First-principles data

Cl-covered Ni(111) at a coverage of 9.6 Cl atoms/nm², starting from the clean surface (0.62 nm² surface cell) was studied in r²SCAN+rVV10 (remark: from a provisional projection), where its mean Cl-Ni ICOHP (added Cl bonded to 3 Ni, in an fcc hollow) equals -1.55 eV and its mean Cl-Ni bond order ICOBI (added Cl bonded to 3 Ni, in an fcc hollow) equals 0.23.

P42/nmc tetragonal ZrO2 containing 6.25% lanthanum and 6.25% tantalum on the metal sites (0 GPa, Zr28La2Ta2O64 quasirandom supercell, single configuration) was studied in HSE (remark: not checked against measurements), where its shortest edge of the pseudocubic cell equals 5.112 Å, its middle edge of the pseudocubic cell equals 5.115 Å and its longest edge of the pseudocubic cell equals 5.272 Å.

Within r²SCAN on HSE06 geometries, the v_Al-C_Al associate in sapphire (Al2O3) (charge 0, spin 1, about C1 symmetry, nucleus: C with 3 O at 1.28 to 1.29 Å, part of the defect, 6.52 Å from the atom with the most spin) (remark: the ground state is unsure; in a test radical the isotropic part was over 25% off the all-electron value) is found to have an isotropic ¹³C hyperfine coupling a of -0.02 MHz and an axial ¹³C hyperfine coupling b (A∥ = a + 2b) of 0.31 MHz.

the gas-phase dissociative electron attachment e⁻ + InBr3(OMe2) → InBr2(OMe2) + Br⁻ was studied in ωB97M-V//ωB97X-D3(BJ) (remark: not checked against measurements), where its thermochemical threshold energy at 0 K equals 0.14 eV.